[DFT (r2SCAN)] Br1 Hg1 In1 (F-43m): electron effective mass m* = 0.43 m₀
[hybrid DFT (HSE06)] Ga7 P6 Sb1 (R3m): electron effective mass m* = 0.20 m₀
[TASK] Rb2 S1 Sb2 Se3 (P1): electron effective mass m* = 0.65 m₀
[PBEsol+D3] As2 Ba1 Sr2 (P-3m1): electron effective mass m* = 0.54 m₀
[DFT (r2SCAN)] Ba1 Cd2 O4 Tl2 (C2/m): electron effective mass m* = 0.44 m₀
[DFT (PBEsol)] F3 Fr1 Pb1 (R3c): electron effective mass m* = 0.75 m₀
[r2SCAN+SOC] Li2 Sr2 Te5 Th1 (C2/m): electron effective mass m* = 0.50 m₀
[DFT (PBEsol)] Rb2SrOsO6 (Fm-3m): electron effective mass m* = 0.78 m₀
[TASK] Ga1 H1 I1 (Immm): electron effective mass m* = 0.32 m₀
[AK13] ScCu3Ga2O6 (P-3m1): electron effective mass m* = 0.55 m₀
[optB88-vdW] Au1 Cs1 P1 Rb1 (P2_1/m): electron effective mass m* = 0.40 m₀
[DFT-LDA] ordered Mg0.5Zn0.5Se (R-3m): electron effective mass m* = 0.21 m₀
[DFT (PBEsol)] In2 Mg1 S2 Se1 Te1 (P1): electron effective mass m* = 0.17 m₀
[DFT (PBEsol)] Al1 As4 Ga4 N1 (P1): electron effective mass m* = 0.05 m₀
[WC] Mg2BeP2 (P3m1) (remark: doubtful: the result may owe much to the strain of another method's geometry): electron effective mass m* = 0.53 m₀
[vdW-DF2] BaSrNBr (R3m): electron effective mass m* = 0.27 m₀